Simulation summary

r²SCAN+U run on Sr4CmTi5O15 in No. 12 finished: electrons per atom (filled shells, Cm 6d) = 1.0, band centre from the Fermi level (filled shells, Cm 6d) = -5.81 eV, electrons per atom (filled shells, Cm 5f) = 7.1, band centre from the Fermi level (filled shells, Cm 5f) = -4.37 eV, electrons per atom (filled shells, Ti 3d) = 2.0, band centre from the Fermi level (filled shells, Ti 3d) = -6.08 eV
r²SCAN+U+rVV10 run on ordered FeI2.5Br0.5 in No. 1 finished: electrons per atom (filled shells, Fe 3d) = 6.1, band centre from the valence band top (filled shells, Fe 3d) = -5.56 eV, electrons per atom (filled shells, I 5p) = 5.3, band centre from the valence band top (filled shells, I 5p) = -1.67 eV, electrons per atom (filled shells, Br 4p) = 5.5, band centre from the valence band top (filled shells, Br 4p) = -1.84 eV
r2SCAN run on Cu6KP2 in No. 123 finished: electrons per atom (filled shells, K 3p) = 6.0, band centre from the Fermi level (filled shells, K 3p) = -14.47 eV, electrons per atom (filled shells, Cu 3d) = 9.8, band centre from the Fermi level (filled shells, Cu 3d) = -3.13 eV, electrons per atom (filled shells, P 3p) = 4.2, band centre from the Fermi level (filled shells, P 3p) = -3.44 eV
r²SCAN+U run on Pu3YRb4O12 in No. 71 finished: electrons per atom (filled shells, Rb 4p) = 5.9, band centre from the valence band top (filled shells, Rb 4p) = -9.24 eV, electrons per atom (filled shells, Y 4d) = 1.2, band centre from the valence band top (filled shells, Y 4d) = -2.93 eV, electrons per atom (filled shells, Pu 6d) = 1.6, band centre from the valence band top (filled shells, Pu 6d) = -3.33 eV
r²SCAN+U run on Rh2CoO4 in No. 227 finished: electrons per atom (filled shells, Co 3d) = 7.2, band centre from the valence band top (filled shells, Co 3d) = -3.63 eV, electrons per atom (filled shells, Rh 4d) = 7.3, band centre from the valence band top (filled shells, Rh 4d) = -2.24 eV, electrons per atom (filled shells, O 2p) = 5.0, band centre from the valence band top (filled shells, O 2p) = -4.85 eV
r2SCAN run on SnFe8 in No. 139 finished: electrons per atom (filled shells, Fe 3d) = 6.8, band centre from the Fermi level (filled shells, Fe 3d) = -2.68 eV, electrons per atom (filled shells, Sn 5s) = 1.5, band centre from the Fermi level (filled shells, Sn 5s) = -8.85 eV, electrons per atom (filled shells, Sn 5p) = 3.4, band centre from the Fermi level (filled shells, Sn 5p) = -4.37 eV
r2SCAN run on Ta3GeC2 in P63/mmc finished: electrons per atom (filled shells, Ta 5d) = 3.9, band centre from the Fermi level (filled shells, Ta 5d) = -4.34 eV, electrons per atom (filled shells, Ge 4s) = 1.4, band centre from the Fermi level (filled shells, Ge 4s) = -9.53 eV, electrons per atom (filled shells, Ge 4p) = 2.8, band centre from the Fermi level (filled shells, Ge 4p) = -4.15 eV
r2SCAN run on GaMn2Zr3 in No. 123 finished: electrons per atom (filled shells, Zr 4d) = 3.3, band centre from the Fermi level (filled shells, Zr 4d) = -1.64 eV, electrons per atom (filled shells, Mn 3d) = 5.6, band centre from the Fermi level (filled shells, Mn 3d) = -2.53 eV, electrons per atom (filled shells, Ga 4s) = 1.1, band centre from the Fermi level (filled shells, Ga 4s) = -6.75 eV
r2SCAN run on CuNi2B2 in No. 127 finished: electrons per atom (filled shells, Ni 3d) = 8.8, band centre from the Fermi level (filled shells, Ni 3d) = -2.62 eV, electrons per atom (filled shells, Cu 3d) = 9.6, band centre from the Fermi level (filled shells, Cu 3d) = -3.57 eV, electrons per atom (filled shells, B 2p) = 2.8, band centre from the Fermi level (filled shells, B 2p) = -5.24 eV
r2SCAN run on La2ScRh4As3 in P-4m2 finished: electrons per atom (filled shells, La 5d) = 2.1, band centre from the Fermi level (filled shells, La 5d) = -2.78 eV, electrons per atom (filled shells, La 4f) = 0.2, band centre from the Fermi level (filled shells, La 4f) = -1.95 eV, electrons per atom (filled shells, Sc 3d) = 1.8, band centre from the Fermi level (filled shells, Sc 3d) = -2.54 eV
r²SCAN+rVV10 run on IrSe2Br12 in No. 12 finished: electrons per atom (filled shells, Ir 5d) = 7.3, band centre from the valence band top (filled shells, Ir 5d) = -2.93 eV, electrons per atom (filled shells, Se 4p) = 3.2, electrons per atom (filled shells, Br 4p) = 5.2, band centre from the valence band top (filled shells, Br 4p) = -2.24 eV
r²SCAN+rVV10 run on Tl2HF3 in No. 71 finished: electrons per atom (filled shells, F 2p) = 5.6, band centre from the valence band top (filled shells, F 2p) = -3.46 eV
r²SCAN+rVV10 run on CeSrAsP in No. 160 finished: electrons per atom (filled shells, Ce 5d) = 2.3, electrons per atom (filled shells, Ce 4f) = 1.0, band centre from the valence band top (filled shells, Ce 4f) = -0.48 eV, electrons per atom (filled shells, As 4s) = 1.6, band centre from the valence band top (filled shells, As 4s) = -9.21 eV, electrons per atom (filled shells, As 4p) = 4.1
r2SCAN run on SnLi2TeO6 in No. 34 finished: electrons per atom (filled shells, Te 5p) = 1.3, band centre from the valence band top (filled shells, Te 5p) = -5.14 eV, electrons per atom (filled shells, O 2p) = 5.1, band centre from the valence band top (filled shells, O 2p) = -2.27 eV
r2SCAN run on GaPtNi in No. 62 finished: electrons per atom (filled shells, Ni 3d) = 8.9, band centre from the Fermi level (filled shells, Ni 3d) = -1.62 eV, electrons per atom (filled shells, Pt 5d) = 9.0, band centre from the Fermi level (filled shells, Pt 5d) = -3.81 eV, electrons per atom (filled shells, Ga 4s) = 1.2, band centre from the Fermi level (filled shells, Ga 4s) = -7.62 eV
r2SCAN run on CaZnSi2O6 in C2/c finished: electrons per atom (filled shells, Zn 3d) = 9.9, band centre from the valence band top (filled shells, Zn 3d) = -3.93 eV, electrons per atom (filled shells, Si 3p) = 0.9, band centre from the valence band top (filled shells, Si 3p) = -4.14 eV, electrons per atom (filled shells, O 2p) = 5.3, band centre from the valence band top (filled shells, O 2p) = -2.36 eV